Computed values

| Crystal | Space group | System | Theory | Remark | Result |
|---|---|---|---|---|---|
| intermetallic Mn₂In₃ | #83 | - | PBEsol+SOC | not the ground state | net spin moment 1.44 Bohr magnetons per atom |
| NiGe₃S₄ | #47 | using the SnGe₃S₄ cell parameters | DFT (PBEsol) | - | average nearest-neighbor distance ⟨d_NN⟩ 2.631 angstrom; average of the 6 shortest interatomic distances from the Ni site 2.599 angstrom |
| strontium platinum hydride SrPtH₄ | #71 | strained +2.25% in shear between [001] and [100] | PET-OMat-S (machine-learned potential) | - | energy relative to the unstrained structure 0.227 meV atom⁻¹; shearing stress 0.235 GPa |
| HfZr2O | C2 | - | r2SCAN meta-GGA | - | density of states within about 0.2 eV of the Fermi energy 0.588 states/eV per atom |
| antifluorite Rb₂O | - | - | HSE06 hybrid DFT | - | B_0 27 GPa |
| cobalt palladium nickel germanide CoPd₂NiGe₈ | #5 | - | AM05 | doubtful: it includes the strain energy of another functional's geometry | formation energy per atom -0.25 eV per atom |
| Hf₂WS₅Te | #156 | - | r2SCAN+rVV10 | - | B_0 39 GPa |
| cesium terbium fluoride Cs₃TbF₆ | #225 | - | HSE06 hybrid DFT | - | net spin moment 0.60 Bohr magnetons per atom |
| tin copper silver sulfide Sn₃Cu₂AgS₈ | #166 | - | r2SCAN+SOC | - | density of states within about 0.4 eV of the Fermi energy 0.329 states/eV per atom |
| CdMgSTe | #119 | at 2 GPa | r2SCAN meta-GGA | - | relative change in volume ΔV/V_0 -2.932 % |
| Ba₂CdPBi | #36 | - | r2SCAN meta-GGA | doubtful: this method may have relaxed the cell to another structure than the given one | volume per atom 35.7 Å³/atom |
| Y₄ZnPdAu₂Al₈ | #8 | uniaxial strain ∥ [001]: +1.5% | r2SCAN meta-GGA | - | density of states within about 0.4 eV of the Fermi energy 0.340 states/eV per atom; energy relative to the unstrained structure 2.035 meV atom⁻¹; axial stress under uniaxial loading (tensile positive) 2.266 GPa |
| rubidium copper selenide RbCuSe | #194 | - | DFT (PBEsol) | - | B_0 40 GPa |
| magnesium cadmium zinc telluride MgCd₂ZnTe₄ | #160 | R3m ordering, 10% unlike pairs | DFT (PBEsol) | - | formation energy per atom -0.48 eV per atom |
| Hf₄CrCN₄ | #107 | - | DFT (PBEsol) | - | net spin moment 0.28 Bohr magnetons per atom |
| infinite-layer CaCoO₂ | #123 | at 4 GPa | OFR2 | - | spin polarization near E_F -69.62 %; largest single-site spin moment (m_max) 1.384 μ_B |